Computed values

| crystal | symmetry | method | bulk modulus [GPa] |
|---|---|---|---|
| Bi₂STeCl₂ | P3m1, no. 156 | rVV10 | 27 |
| RbNaCdO₂ | C2/c, no. 15 | PBEsol | 50 |
| MnCoFePt₅Pd₂Ni₂ | Pm, no. 6 | MACE-MPA-0 (machine-learned potential) | 198 |
| Pb2Sn2S3Te | P-1 | PET-OMAD-S (machine-learned potential) | 51 |
| MnFe₂CoNi₂ | P4/mmm, no. 123 | MACE-MPA-0 (machine-learned potential) | 117 |
| Sc₂BiSbTe₆ | Pm, no. 6 | SevenNet-0+D3(BJ) (machine-learned potential) | 42 |
| In₆GaAs₇ | R3m, no. 160 | PET-OMat-S (machine-learned potential) | 49 |
| Cu2In2Te3S | C2 | PET-OMat-S (machine-learned potential) | 47 |